Simulation summary

compound  symmetry  method  density of states within about 0.4 eV of the Fermi level [states/eV per atom]
MnAl2Ge  P63/mmc, hexagonal  PBEsol  0.537
TiCu2  P6/mmm  PBEsol  0.714